Computed values

DFT-r2SCAN run on Ru2PtAg (space group P3m1), Au substituting for Ru (site 5 of 6), 5.56% Au finished: average DOS within approximately ±0.4 eV of the Fermi level = 0.723 states/eV per atom